α-alumina, tungsten on the aluminum site, M_tot = 3 μ_B at q = 0, M_tot = 2 μ_B at q = -1 by DD-r2SCAN (remark: a lower state was found) -> (0/-) CTL above the VBM 8.35 eV, (0/-) CTL below the CBM 1.80 eV
InGaZnO4 in P2/m, Li on Zn's site next to Li on Zn's site, Ga and Zn ordered in rows, charge -1, spin 1/2, about Cs symmetry, nucleus: In with 6 O at 2.14 to 2.26 Å, 3.06 Å from the atom with the most spin by PBEsol on HSE06 geometries -> NQCC of ¹¹⁵In 213 MHz, ∫(ρ↑ − ρ↓) dV over the atom's Voronoi cell -0.002 electrons
In-Ga-Zn oxide (amorphous, 3:1:1 metal atomic ratio), Zn atom (bonded to 3 O and 1 H; to 4 O without the defect; 1.81 Å from the defect) at an O vacancy holding one H (charge -1; as H on metal; the missing O was bonded to 2 In and 2 Zn; nearest metals Zn at 1.8 Å, Zn at 1.9 Å, In at 2.1 Å, In at 2.6 Å and Zn at 3.7 Å) by r²SCAN (remark: such values missed their lab check; a learned potential made the glass; it may ionize in a larger cell; metals trap two of the electrons, and in HSE06 such forms are almost never as stable as charge +1) -> ⁶⁷Zn NMR quadrupolar coupling parameter C_Q 28.3 MHz, quadrupolar asymmetry parameter η_Q 0.34
fluorine in-diffusion at W(100), F coverage 1.2 × 10¹⁴ cm⁻², on-surface → subsurface (to 2.15 Å depth), lowest-energy site for each by BEEF-vdW + harmonic transition-state theory on rescaled rev-vdW-DF2 geometries and vibrations (remark: not checked against measurements) -> decimal logarithm of the rate constant k in reciprocal seconds at 200 °C -63.9, decimal logarithm of the rate constant k in reciprocal seconds at 300 °C -50.7, decimal logarithm of the rate constant k in reciprocal seconds at 400 °C -41.4